Crystal & Symmetry & Case & Functional & Remark & Electron effective mass m* [m_e] \\
\hline
Na2ZnSnS4 & I-42m, #121 & - & r2SCAN & - & 0.28 \\
InGa2AlAs4 & I-4 & - & TASK & - & 0.10 \\
Mg2AgH5 & Cmcm, #63 & - & r2SCAN+D3(BJ) & - & 0.62 \\
CdPb2ZnO4 & Imm2, #44 & under 7.5 GPa pressure & r2SCAN & - & 0.56 \\
SrBiFeSnO6 & R3, #146 & - & r2SCAN & not the ground state; doubtful: two programs disagree under PBEsol & 1.97 \\
Pb6SiO8 & F-43m, #216 & - & PBEsol & - & 0.44 \\
Zn2Sb2O7 & C2/m, #12 & uniaxial [001] strain of -1.2% & PBEsol & - & 0.26 \\
ZnGaAlS4 & I-4, #82 & ε_biax = -2.4% in the (001) plane & PBEsol & - & 0.26 \\
C7H5Bi & Pc, #7 & - & LDA & - & 0.72 \\
ordered Mg0.4Cd0.6S & I-4m2, #119 & - & r2SCAN & - & 0.22 \\
ScBr2I & C2/m, #12 & ε_biax = +2.4% in the (001) plane & r2SCAN+D3(BJ) & doubtful & 1.48 \\
BaBi2HfO6 & R3, #146 & +1.5% shear deformation between [0001] and [1-100] & PBEsol & doubtful & 0.84 \\
C10H4N4S4 & P2_1/c, #14 & under 6 GPa pressure & LDA & - & 2.52 \\
Cs2PbCl4 & C2/m, #12 & - & WC & doubtful & 0.79 \\
cubic BaZrO3 & Pm-3m & -2% biaxial strain in the (110) plane & HSE06 & - & 0.48 \\
high-temperature hexagonal BaAl2O4 & - & ε_biax = +1.2% in the (0001) plane & optPBE-vdW & - & 0.44 \\